Computed values

formula & space group & case & functional & remark & result \\
\hline
VNF & Cmmm & - & LDA+U & not the ground state & DOS within ~0.2 eV of E_F 0.134 states/eV per atom; near-E_F spin polarization 99.93 %; max. atomic spin moment m_s 1.520 μB \\
ZrMoCN & P3m1 & under uniaxial strain of +3% in the [0001] direction & r2SCAN meta-GGA & - & mean atomic volume 12 Å³/atom \\